1. Al at the coincidence interface of Ir(111) with Si-terminated 3C-SiC(111), one solute atom per 0.77 nm², matched at 4:3 surface cells, rotated by 30°, SiC strained by 1.9% and 1.9%: r²SCAN (remark: not checked against measurements; an idealized interface, with no sites tried inside the SiC; the conductor would break within itself first; includes a transfer of charge that parted faces wouldn't have) E_seg,FS (solute, bulk Ir substitutional site to SiC fracture surface, negative if bound) 0.41 eV
2. Th at the coincidence interface of Ir(111) with N-terminated wurtzite AlN(000-1), one solute atom per 0.77 nm², matched at 4:3 surface cells, rotated by 30°, AlN strained by 1% and 1%: r²SCAN (remark: not checked against measurements; an idealized interface, with no sites tried inside the AlN) free-surface segregation energy of a substitutional solute in iridium, segregated to the Ir fracture surface (negative if bound) -6.53 eV
3. Co solute at the Σ5(210)[001] STGB in fcc Ir, one solute atom per 0.83 nm²: r²SCAN (remark: not checked against measurements; the fracture surfaces are metastable) E_seg^FS (substitutional site in bulk Ir → most stable site on either fracture surface, negative = bound) -0.83 eV
4. fluorine at the coincidence-lattice interface of iridium (111) with the (0001) face of β-phase Si3N4, one solute atom per 1.60 nm², matched at 25:3 surface cells, rotated by 30°, Si3N4 strained by 3.2% and 3.2%: r²SCAN (remark: not checked against measurements; an idealized interface, with no sites tried inside the Si3N4; may not be fully relaxed; includes a transfer of charge that parted faces wouldn't have) E_seg,FS (solute, bulk Ir substitutional site to Si3N4 fracture surface, negative if bound) -6.42 eV
5. Si at the coincidence interface of Ir(111) with O-terminated α-quartz SiO2(0001), one solute atom per 0.83 nm², matched at 13:4 surface cells, rotated by 13.9°, SiO2 strained by -0.4% and -0.4%: r²SCAN (remark: not checked against measurements; an idealized interface, with no sites tried inside the SiO2; the partner has distorted; a lower, rearranged form isn't counted; the fracture surfaces are metastable; the bare oxygen-rich face may have a lower form) free-surface segregation energy of a substitutional solute in iridium, segregated to the Ir fracture surface (negative if bound) -1.00 eV
6. phosphorus at the coincidence-lattice interface of iridium (111) with the tantalum-terminated (0001) face of WC-type TaN, one solute atom per 1.02 nm², matched at 16:13 surface cells, rotated by 13.9°, TaN strained by 2.7% and 2.7%: r²SCAN (remark: not checked against measurements; an idealized interface, with no sites tried inside the TaN; the host has moments that may be an artifact; the conductor would break within itself first) free-surface segregation energy of a substitutional solute in iridium, segregated to the Ir fracture surface (negative if bound) -3.56 eV
7. W at the coincidence interface of Ir(111) with Ti-terminated TiN(111), one solute atom per 1.02 nm², matched at 16:13 surface cells, rotated by 13.9°, TiN strained by 0.8% and 0.8%: r²SCAN (remark: not checked against measurements; an idealized interface, with no sites tried inside the TiN; the conductor would break within itself first) free-surface segregation energy of a substitutional solute in iridium, segregated to the Ir fracture surface (negative if bound) -0.27 eV